Simulation summary

r²SCAN run on BaCa2MgSi2O8 (space group No. 147) finished: E_f = -3.27 eV/atom
r2SCAN+rVV10 run on chalcopyrite CdGeAs2 finished: E_f = -0.13 eV/atom; vs experiment: formation enthalpy -64.8 kJ/mol
r2SCAN+rVV10 run on Sr2Ni (space group No. 12) finished: E_f = 0.10 eV/atom
r2SCAN+rVV10 run on Pb0.633Ru0.367Te (space group No. 225), randomly mixed alloy (remark: The cell didn't keep the structure that is given, since its atoms moved up to 1.8 Å from their sites, so its values are those of a distorted form) finished: E_f = -0.12 eV/atom
r2SCAN+rVV10 run on Sn0.625Rh0.375S (space group No. 62), randomly mixed alloy finished: E_f = -0.45 eV/atom
r²SCAN run on Sr0.7Ba2.3V2O8 (space group No. 166), randomly mixed alloy finished: E_f = -3.13 eV/atom
r²SCAN run on Y0.75Bi0.25F3 (space group No. 62), randomly mixed alloy finished: E_f = -4.01 eV/atom
r2SCAN+U run on β-BiFeO3 (space group No. 62) finished: E_f = -1.51 eV/atom
r²SCAN run on TaIr1.5Co1.5 (space group Pm-3m), random alloy finished: E_f = -0.40 eV/atom
r²SCAN run on Sc0.75Gd1.25O3 (space group Ia-3), random alloy finished: E_f = -3.73 eV/atom
r2SCAN+rVV10 run on WS1.485Te0.515 (space group R3m), random alloy finished: E_f = -0.67 eV/atom
r²SCAN run on Ti6SiN4 (space group No. 63) finished: E_f = -1.62 eV/atom
r2SCAN+rVV10 run on 2H-SnS2 finished: E_f = -0.52 eV/atom; vs experiment: formation enthalpy -40 kcal/mol (298 K)
r²SCAN run on HfV2O7 (space group No. 205) finished: E_f = -2.92 eV/atom
r²SCAN run on Pb2NbO2(SeO3)2Cl (space group No. 4) finished: E_f = -1.57 eV/atom
r2SCAN+U run on V0.25Ti0.75O2 (space group No. 62), randomly mixed alloy finished: E_f = -3.03 eV/atom